Computed values

Task: estimate the r2SCAN meta-GGA result for the FeRu3 (10-10) surface in P63/mmc, no. 194.
Answer: surface energy 2.76 J/m²

Q: What does r2SCAN meta-GGA give for the Al3Co2FeMn (1 0 5) surface in I4mm, no. 107?
A: The surface energy is 2.25 J/m².